Computed values

NbZr3C4 in R-3m, (01-12)-oriented surface, top layer half a layer of C, then half a layer of Zr, half a layer of C and ZrNb / r2SCAN / work function 4.36 eV
MoZr5 in C2/m, (001)-oriented surface, top layer half a layer of Zr, then Zr and Zr / r2SCAN / work function 3.43 eV
NbS3-HP in P21/m, (10-1)-oriented surface, top layer S, then 2 S / r2SCAN+rVV10 / work function 5.09 eV
GaAu2Y in P63/mmc, (10-12)-oriented surface, top layer half a layer of Au, then YAu / r2SCAN / work function 3.89 eV
Pd4Mn in I4/m, (110)-oriented surface, top layer half a layer of Mn, then Pd / r2SCAN / work function 4.26 eV
Fe9Cu9S16 in P-42m, (001)-oriented surface, top layer Cu2Fe2 (out of Cu5Fe3), then 8 S / r2SCAN / work function 5.36 eV
D019 AlTi3, (0001)-oriented surface, top layer AlTi3, then AlTi3 / r2SCAN / work function 4.31 eV
Cu4P3Se4 in P-1, (100) surface, ending in Cu over P / r2SCAN / work function 5.40 eV
La2Pd4GaSi3 in P-4m2, (001) surface, ending in La over Si / r2SCAN / work function 2.20 eV
LaAg2In in Fm-3m, (100) surface, ending in LaIn over 2 Ag / r2SCAN / work function 3.20 eV
ThAs in Fm-3m, (110)-oriented surface, top layer half a layer of ThAs, then ThAs / r2SCAN+rVV10 / work function 2.99 eV
Ti4Ge3Si in P21/m, (001) surface, ending in Ge over Ti / r2SCAN / work function 4.84 eV
Sn2ZnPtBa in P4/nmm, (001)-oriented surface, top layer half a layer of Ba, then Sn / r2SCAN / work function 2.50 eV
La6SiP2Se3 in C2/m, (001)-oriented surface, top layer La, then Se, La and Si / r2SCAN+rVV10 / work function 2.76 eV
Bi4As3S in Pm, (001)-oriented surface, top layer Bi, then 2 As / r2SCAN+rVV10 / work function 3.77 eV
Co3YP2 in Pmmn, (011)-oriented surface, top layer CoP, then Co / r2SCAN / work function 4.18 eV
SrHfSb2 in R-3m, (10-11) surface, ending in half a plane of Sr over Sb / r2SCAN+rVV10 / work function 3.17 eV
PrRu2P2 in I4/mmm, (101) surface, ending in P over Ru / r2SCAN / work function 4.68 eV
Ca15Sr in P4/mmm, (100)-oriented surface, top layer 8 Ca, then SrCa7 / r2SCAN / work function 2.77 eV
Pd5Sc4Ca in P4/mmm, (100)-oriented surface, top layer CaSc4, then 5 Pd / r2SCAN / work function 3.42 eV
CrSmGe3 in P63/mmc, (10-11)-oriented surface, top layer Ge, then Sm / r2SCAN / work function 3.81 eV
RhCoAs in Pnma, (210)-oriented surface, top layer As, then Rh / r2SCAN / work function 4.64 eV
NdAu3Al7 in R-3c, (0001) surface, ending in half a plane of Nd over 3 Al / r2SCAN / work function 3.87 eV
Ru2TiSc in Fm-3m, (110)-oriented surface, top layer Ru2TiSc, then Ru2TiSc / r2SCAN / work function 4.19 eV
SnAuY in P63mc, (0001)-oriented surface, top layer half a layer of Y, then Au / r2SCAN / work function 2.39 eV
CeCuAl in P-62m, (0001) surface, ending in Cu2Al3 over Ce3Cu / r2SCAN / work function 4.34 eV
La6Bi2Sb3Se in C2/m, (001) surface, ending in La over Bi, La and Sb / r2SCAN+rVV10 / work function 2.99 eV
Co4UB in P6/mmm, (0001)-oriented surface, top layer UCo2, then 3 Co / r2SCAN / work function 4.11 eV
Co12NdB6 in R-3m, (10-11)-oriented surface, top layer half a layer of Nd, then 2 Co / r2SCAN / work function 3.82 eV
V2CoS4 in C2/m, (20-1)-oriented surface, top layer S, then VS / r2SCAN / work function 5.25 eV
ZnAu5Ca in I-4m2, (101)-oriented surface, top layer half a layer of Ca, then Zn / r2SCAN / work function 3.35 eV
Co2HoSi2 in I4/mmm, (101)-oriented surface, top layer Co, then Si / r2SCAN / work function 4.85 eV